Calculated properties

crystal & space group & system & theory & calculated energy gap [eV] \\
\hline
Ag$_2$SrTe$_2$ (10$\bar{1}$1) & P$\bar{3}$m1 & 14.2 Å thick film & LDA & 1.02 \\
Cu5Al & - & (10-10) film, about 8 Å thick ({11-20} on the underlying hexagonal axes), with Ag for the outermost Cu & r²SCAN & 0.00 \\
H3CdSI3 & P1 & sheet, 1 layer & HSE06+D3 & 3.89 \\
GaLaPt$_2$ (11$\bar{2}$0) & P6$_3$/mmc & 10.9 Å thick film & r2SCAN+SOC & 0.00 \\